Computed values

Formula  Space group  Case  Functional  ⁷Li principal hyperfine coupling constant of smallest magnitude [MHz]  ⁷Li principal hyperfine coupling constant of intermediate magnitude [MHz]  Largest-magnitude principal component of the ⁷Li HFC tensor [MHz]
indium gallium zinc oxide  P2/m  F at the O position complexed with Li at the Zn position, Ga and Zn ordered in rows, charge +2, spin 1, on the O site with 3 In and 1 Zn at a mean 2.12 Å, about C1 symmetry, nucleus: Li with 4 O at 1.87 to 2.11 Å and 1 F at 2.04 Å, part of the defect, 1.96 Å from the atom with the most spin  HSE  0.29  -3.60  -5.00